Simulation summary

With r2SCAN, we obtain for BaAg2TiS4 (space group I222, #23) a V/N of 24.1 Å³ per atom.
Calculations on LuAu3O6 (space group P-3m1, #164) with r2SCAN yield a V/N of 14.3 Å³ per atom.
Calculations on CaHg2O2 (space group C2/m) with r2SCAN yield a V/N of 18.8 Å³ per atom.
With r2SCAN+rVV10, we obtain for CsLiPt8Cd2In13 (space group P4/nmm, #129) a V/N of 21.9 Å³ per atom.
Calculations on ZrTe4 (space group P4/mcc, #124) with r2SCAN+rVV10 yield a V/N of 31.5 Å³ per atom.
Calculations on MnFe2HfSb(PO4)6 (space group P1, #1) with r2SCAN+U yield a V/N of 12.8 Å³ per atom.
Calculations on InZr2CS2 (space group P-3m1, #164) with r2SCAN yield a V/N of 19.0 Å³ per atom.
With PBEsol, we obtain for Hf2Zr2N5H (space group C2, #5) a V/N of 11.4 Å³ per atom.